Simulation summary

a-HfO$_2$ (6.7 OH/nm²), reaction O-H* + Hf(NEtMe)4 → O-Hf(NEtMe)3* + HNEtMe (Hf(NEtMe)4 = tetrakis(ethylmethylamido)hafnium) at a full inhibitor layer of (dimethylamino)trimethylsilane (bound by SiMe3(NMe2) + H* → SiC3H9* + C2H7N; 2.5 per nm²), less one molecule per cell,, lateral cell area 1.19 nm², under 10 Pa of gas by transition-state theory on ωB97M-V//r2SCAN+rVV10 (remark: not checked against measurements; crowded by its periodic images; one patch of a glass that a learned potential made; the top may be a constrained point on the way into the layer; with estimated vibrations) => k$_B$ T² d ln k/dT for the reaction from the adsorbed state at 250 °C 0.45 eV, log10 of the rate constant from the adsorbed state in s⁻¹ at 250 °C 3.7
alpha-gallium sesquioxide (R$\bar{3}$c) by HSE06 => O–Ga distance to the 2 nearest Ga neighbors 1.92 angstrom, longitudinal force constant Φ$_L$(O–Ga) for the 2 Ga atoms nearest to O 6.3 eV/Å², d(O–Ga) for the 3rd–4th nearest Ga atoms 2.08 angstrom, O–Ga stretching force constant for the 3rd to 4th nearest Ga atoms 1.1 eV/Å²
substitutional Hf on one Si site 1.9 Å below the Si-terminated NbSi$_2$(10$\bar{1}$2) surface by rev-vdW-DF2 (remark: this method missed its lab check on pure metals) => formation energy of substitutional Hf on the Si site (referenced to the elemental solids) 1.55 eV, E$_{segr}$ from a like site at 4.1 Å depth to this site (negative if exothermic) 0.11 eV
amorphous InGaZnO$_4$ cooled from the melt at 3 K/ps, Zn atom (bonded to 4 O; 3.94 Å from the defect) at an O vacancy holding one H (charge -1; as H on metal; the missing O was bonded to 2 In and 1 Ga; nearest metals Ga at 1.5 Å, In at 1.8 Å, In at 2.3 Å, Zn at 3.1 Å and Zn at 3.2 Å) by r²SCAN (remark: not checked against measurements; a learned potential made the glass; it may ionize in a larger cell; metals trap two of the electrons, and in HSE06 such forms are almost never as stable as charge +1; without the cell's charged background, about 0.2 eV higher per unit of positive charge; with the core hole its sign may differ) => initial-state ΔBE(Zn 1s) vs. the Zn mean in the defect-free film 0.42 eV, defect-induced initial-state shift in the Zn 1s binding energy of the same atom -0.04 eV
conversion of adsorbed CH$_3$CHCH and adsorbed oxygen into adsorbed CH$_3$CHC and adsorbed OH on Co(0001) by rev-vdW-DF2 (remark: this method missed its lab check) => activation energy relative to the separately adsorbed reactants 0.99 eV
aqueous cleavage of the Si-Si bond of Si(NH2)3-SiH3 (a cluster model of silicon-rich nitride) by HF, plus 3 explicit H2O, etchant conc. 1 M, proceeding associatively by LC-ωPBE-D3(BJ)/SMD//B3LYP-D4 (remark: this method missed its lab check; the change with temperature is unreliable; probably overstates the barrier, as another protonated group would leave first) => log10 of the Eyring rate constant per bond (s⁻¹) at 80 °C and 1 M etchant 3.7
bare Ir(111) surface, C atom (in C2H6Si; bonded to 3 H and Si; one of 2 alike) of the adsorbed product of the step SiMe3* → SiMe2* + Me* (earlier: SiMe3(NMe2) dissociates at its bond to NMe2), adsorption density 0.98 nm⁻² by PBEsol ΔSCF on r2SCAN+rVV10 geometries (remark: not checked against measurements; the product may have lower forms) => C 1s core-electron binding energy shift (ΔCEBE) from C with 3 H and one Si as bonded neighbours in an isolated DMATMS molecule, adsorbate-free work function added -0.69 eV
clean RuAl(110), Cl atom (bonded to Al and 2 Ru of the surface; one of 2 alike) of reacted NbCl5 (split into Cl3Nb (on Al and Ru) and 2 × Cl (on Al and Ru)), adsorption density 1.00 nm⁻² by PBEsol ΔSCF on r2SCAN+rVV10 geometries (remark: not checked against measurements; other products may be lower) => Cl 2p3/2 BE shift (adsorbate-free surface's work function added, ref. average of the inequivalent Nb-bonded Cl atoms in NbCl$_5$ gas) -2.11 eV
wurtzite-structure Al$_{0.67}$Sc$_{0.33}$N with 16.7% of its cation sites occupied by La, film orientation (0001), 0% biaxial strain, single quasi-random Al$_{24}$Sc$_{16}$La$_8$N$_{48}$ supercell, mono-domain by LDA (remark: the same calculation in r2SCAN+rVV10 missed its lab check) => effective piezoelectric coefficient d$_{33}$,f of a clamped film along the film normal 12.69 pm/V
W_6 on ML 1T-HfS$_2$, lowest-energy structure found, unreacted with the surface by HSE06+D3(BJ)//r2SCAN+rVV10 (remark: the same calculation in r2SCAN+rVV10 missed its lab check; rests on an intact structure that is metastable against reacting with the surface) => energy per atom to break the cluster up completely into isolated adatoms on the surface 0.83 eV, binding energy per atom relative to free atoms (positive = bound) 5.31 eV, binding energy relative to separate adsorbed clusters of 4 and 2 atoms (positive if bound) 4.28 eV
TaCp(NH)(CO) adsorbed on N-terminated ε-TaN(10-11) by rev-vdW-DF2 => longest C-C bond length in the adsorbate 1.43 angstrom, C–O bond length in the adsorbate 1.34 angstrom, Ta–N bond length in the adsorbate 2.17 angstrom
Ge–Ge bond oxidation by H$_2$O$_2$ in water (GeH(GeH$_3$)(SiH$_3$)-GeH$_3$ cluster model of SiGe), single-step oxidation in 1 M etchant, 3 extra water molecules treated explicitly by PBE0-D3(BJ)/SMD//B3LYP-D4 (remark: this method missed its lab check; B3LYP-D4 and ωB97M-V disagree, so the saddle may be misplaced; ωB97M-V's barriers for Ge and SiGe are far above those from measured etch rates) => overall free-energy barrier ΔG‡ (25 °C, largest climb from the reactants or any earlier minimum) 157.0 kJ mol⁻¹, log10 of the Eyring rate constant per bond (s⁻¹) at 25 °C and 1 M etchant -14.7
low-cristobalite SiO$_2$(101) with 4.9 single silanol groups per square nanometre, reaction O-Co(C5H5)* + H2O → O-Co(OH)* + CpH (co-reactant's ligand exchange; following O-H* + CoCp2 → O-Co(C5H5)* + CpH; the grafted Co is bonded to one O and one OH of the surface), cell cross-section 1.63 nm² parallel to the surface by r2SCAN+rVV10 (remark: the reference surface isn't in its lowest form; the reference surface relaxed to a lower form) => product-state bond length of the newly formed Co–O bond 1.78 angstrom
amorphous GaZnO_x (Ga/Zn = 1/2), O atom (bonded to 2 Ga and 2 Zn; 3.71 Å from the defect) at an O vacancy (charge +2; the missing O was bonded to 4 Zn; nearest metals Zn at 2.2 Å, Zn at 2.6 Å, Zn at 3.0 Å, Ga at 3.1 Å and Zn at 3.2 Å) by LAK on r2SCAN geometries (remark: such values missed their lab check; a learned potential made the glass) => nuclear quadrupole coupling constant C_Q of ¹⁷O 1.81 MHz
atomic H adsorbed on Ru(0001) precovered with 2.0 tmm per nm², 1.02 nm² cell, tmm: trimethylenemethane by rev-vdW-DF2 => net Bader charge of the adsorbate -0.27 e, ΔΦ (after minus before adsorption) 0.00 eV, highest harmonic vibrational frequency of the adsorbate 1096 cm⁻¹
RuO2 (P42/mnm), interstitial H, under 1 bar of H2, if no compound forms by r²SCAN (remark: not checked against measurements; run without spin, though r2SCAN would give the crystal moments) => log₁₀ solubility of H (H/host atomic ratio) at 400 °C -2.5, log₁₀ solubility of H (H/host atomic ratio) at 800 °C -2.9
gas-phase DEA reaction BCl$_2$(PH$_3$) + e⁻ → BCl(PH$_3$) + Cl⁻ by PBE0-D3(BJ)//ωB97X-D3(BJ) (remark: not checked against measurements; a ground state's spin is unsure; a ligand is only loosely held, with no true bond) => reaction threshold energy from thermochemistry at 0 K 1.17 eV
amorphous In-Ga-Zn oxide (In:Ga:Zn = 4:2:3), O atom (bonded to 2 In, 1 Ga and 1 Zn; 2.77 Å from the defect) at an O vacancy holding one H (charge -1; as H on metal; the missing O was bonded to 1 In, 1 Ga and 2 Zn; nearest metals Zn at 1.6 Å, In at 2.0 Å, In at 2.2 Å, Zn at 2.3 Å and Ga at 3.0 Å) by HSE06 on r2SCAN geometries (remark: such values missed their lab check; a learned potential made the glass; it may ionize in a larger cell; metals trap two of the electrons, and in HSE06 such forms are almost never as stable as charge +1) => nuclear quadrupole coupling constant C_Q of ¹⁷O 2.06 MHz
surface reaction of acac ligands with adsorbed HCOOH to adsorbed Hacac and HCOO on Ni(111), Hacac: acetylacetone (enol), acac: acetylacetonate by harmonic transition-state theory on rev-vdW-DF2 (remark: this method missed its lab check on barriers) => lg(k$_f$/s⁻¹) at 200 °C, site-normalised, unit coverages 12.7, lg(k$_f$/s⁻¹) at 300 °C, site-normalised, unit coverages 12.6, lg(k$_f$/s⁻¹) at 400 °C, site-normalised, unit coverages 12.5, log10 of the reverse reaction rate per site in s⁻¹ at unit coverages and 300 °C 10.9
Si(111) with a full layer of H, one on each top Si atom, etch step (*Si)3SiCl + Cl2(g) → (*Si)2SiCl2 + *SiCl (Cl2 breaking the Si-Si back bond), simulation cell with a 1.15 nm² cross-section parallel to the surface by HSE06-D3(BJ)//r2SCAN+rVV10 (remark: not checked against measurements) => adsorption energy E$_{ads}$ prior to reaction, with negative values for exothermic adsorption -0.25 eV
the aqueous equilibrium [In(NH3)5(H2O)]³⁺ + NH3 ⇌ [In(NH3)6]³⁺ + H2O by ωB97M-V/SMD//B3LYP-D4 with no outer waters (remark: this method missed its lab check; the method's mean absolute error on like measurements is 8.1 log units) => decadic logarithm of the complexation constant at 25 °C 4.3, standard reaction Gibbs energy at 25 °C -24.3 kJ mol⁻¹
hafnium disilicide (Cmcm), missing Hf atom (VHf) by LAK + defect scattering theory (remark: not checked against measurements) => direction-averaged residual resistivity per atomic percent in the dilute limit 37.6 μΩ cm per at.%
diamond-cubic Ge (Fd-3m), B on Ge's site next to a vacancy of Ge, at the measured lattice, charge 0, spin 1/2, about Cs symmetry, nucleus: Ge with 4 Ge at 2.45 to 2.48 Å, 5.95 Å from the atom with the most spin, mean of 2 alike by HSE06 (remark: sensitive to the k-mesh) => ∫(ρ↑ − ρ↓) dV over the atom's Voronoi cell 0.027 electrons, N$_s$↑ − N$_s$↓ in the atom's PAW sphere 0.005 electrons, atomic p spin population ρ$_p$ (PAW sphere) 0.012 electrons
fluorine substituting for oxygen in amorphous indium gallium zinc oxide (In:Ga:Zn = 1:3:6), O site originally coordinated by two Ga at 1.82 and 1.83 Å and one Zn at 1.98 Å by r²SCAN (remark: a learned potential made the glass; not checked against measurements; one site in one model) => reaction energy for filling the oxygen vacancy with ½F$_2$ (charge state 0 → +1, Fermi level at the CBM, negative if favorable) -3.97 eV, reaction energy for filling the oxygen vacancy with ½F$_2$ (charge state +2 → +1, Fermi level at the CBM, negative if favorable) -4.78 eV
gas-phase abstraction reaction of MoF$_5$ with SiH$_3$ to give MoF$_4$ and SiH$_3$F by CCSD(T)//ωB97X-D3(BJ) (remark: the same calculation in ωB97M-V missed its lab check on transition metals' reaction enthalpies) => ΔH$_{rxn}$ at 298 K -241.3 kJ mol⁻¹
wurtzite-structure GaN with 4.17% of its cation sites occupied by Sc, relaxed lattice parameters and positions (zero stress), one Ga$_{46}$Sc$_2$N$_{48}$ SQS, no configurational averaging by HSE06 (remark: not checked against measurements) => piezoelectrically stiffened longitudinal sound velocity along the c axis 8.03 km/s
Al on Ta's site in amorphous Ta50C25N25, mean over sites by PBEsol on r2SCAN geometries (remark: not checked against measurements; a learned potential made the glass; only 2 sites gave a value; sites were chosen for an easy hop of the host's atom) => defect-pair binding energy with a neighbouring V_Ta (positive: attractive, negative: repulsive) 0.28 eV
carbon (Fd$\bar{3}$m), [111] tensile test under a steady hydrostatic tensile preload of 2 GPa, otherwise free to deform, stress and strain zeroed after preloading by r²SCAN => true tensile stress σ at ε = 13.8% 84.2 GPa, true tensile stress σ at ε = 15% 68.2 GPa
substitutional Ru on one Al site 1.1 Å below the Al-terminated Al$_3$Ta(110) surface by rev-vdW-DF2 => Ru height above the topmost atoms of the clean surface -1.18 angstrom, deviation of the ruthenium atom from the regular lattice position 0.13 angstrom, shortest Ru–Al distance 2.65 angstrom, shortest Ru–Ta distance 2.81 angstrom, Ru Bader charge -1.89 e, max. host atom displacement 0.15 angstrom
the reactant complex of the gas-phase ligand exchange IrCl3 + Zn(C2H5)2 → Ir(C2H5)Cl2 + Zn(C2H5)Cl, triplet by PBE0-D3(BJ)//ωB97X-D3(BJ) (remark: not checked against measurements; strong spin-orbit coupling is left out) => H(298 K) − ΣH(free reactants, 298 K) -67.2 kJ mol⁻¹
antipolar orthorhombic (Pbca) HfO2 with Y on 12.5% of the cation sites and compensating vacancies on 3.12% of the O sites, with the dopants filling adjacent cation planes in turn, normal to the polar phase's a axis, fully relaxed Hf$_{28}$Y$_4$O$_{62}$ supercell by r2SCAN+rVV10 => effective coordination of Y atoms 6.3, average bond length of Y 2.264 angstrom, effective coordination of Hf atoms 6.6, average bond length of Hf 2.128 angstrom, effective coordination of O atoms 3.4, average bond length of O 2.137 angstrom
kotulskite (palladium monotelluride) by RPBE + Boltzmann transport with electron-phonon scattering (remark: the same calculation in r2SCAN missed its lab check on Hall coefficients for a constant mean free path; may not be converged) => 295 K ordinary Hall coeff. (low field, B along a, − for electrons, + for holes) 1.29 ×10⁻¹⁰ m³/C, normal Hall coefficient at 295 K in a weak magnetic field parallel to c (negative for n-type conduction) -1.31 ×10⁻¹⁰ m³/C, direction-averaged initial slope dρ_H/dB of the ordinary Hall resistivity at 295 K (negative if electron-like) 0.424 ×10⁻¹⁰ m³/C, Hall mobility μ$_H$ limited by electron-phonon scattering (T = 295 K, from orientationally averaged quantities) 1.4 cm²/(V s)